When tetragonal MgSiAs2 (001)/monoclinic SrGa4O7 (100) is calculated with r²SCAN+rVV10, the W_sep is 1.82 J/m2, the shortest interatomic distance across the interface is 1.97 Å and the interface dipole is -1.04 eV.
When hexagonal Ti (10-11)/tetragonal BaTe2 (101), coincidence cell 2 is calculated with r²SCAN+rVV10 (remark: this method failed a lab check: work of separation), the W_sep is 2.52 J/m2.
We ran HSE06 + spin-orbit coupling on Si0.28125Ge0.71875/Si0.90625Sn0.09375 on Ge(001) and found that its conduction band offset E_c(Si0.90625Sn0.09375) − E_c(Si0.28125Ge0.71875) is -0.468 eV and its calculated bandgap of Si0.28125Ge0.71875 is 0.774 eV.
When cubic CoCr2O4 (100) on top of monoclinic Al2O3 (100) is calculated with r²SCAN+rVV10 with HSE06 band edges, the valence band offset E_v(CoCr2O4) − E_v(Al2O3) is 0.969 eV and the conduction band offset E_c(CoCr2O4) − E_c(Al2O3) is -1.82 eV.